Simulation summary

According to r2SCAN with spin–orbit coupling + Boltzmann transport with a constant mean free path, dhcp La [P63/mmc] (r2SCAN structure) (remark: not checked against measurements; the structure isn't fully relaxed; the lattice has imaginary phonons at 295 K in one or more functionals) has a three-axis-averaged transverse orbital Δρ/ρ(0) at Bℓ = 100 T nm (ℓ the mean free path) of 4.1 %, a three-axis-averaged transverse orbital Δρ/ρ(0) at Bℓ = 1000 T nm (ℓ the mean free path) of 67 %, a longitudinal orbital magnetoresistance Δρ/ρ at Bℓ = 100 T nm, averaged over three axes of 2.2 % and a longitudinal orbital magnetoresistance Δρ/ρ at Bℓ = 1000 T nm, averaged over three axes of 29 %.
At the r2SCAN with spin–orbit coupling + Boltzmann transport with a constant mean free path level, Pt5AgP [P4/mmm] (r2SCAN structure) (remark: not checked against measurements; the lattice has imaginary phonons at 295 K in one or more functionals) shows a three-axis-averaged transverse orbital Δρ/ρ(0) at Bℓ = 100 T nm (ℓ the mean free path) of 1.4 %, a three-axis-averaged transverse orbital Δρ/ρ(0) at Bℓ = 1000 T nm (ℓ the mean free path) of 47 %, a longitudinal orbital magnetoresistance Δρ/ρ at Bℓ = 100 T nm, averaged over three axes of 0.55 % and a longitudinal orbital magnetoresistance Δρ/ρ at Bℓ = 1000 T nm, averaged over three axes of 16 %.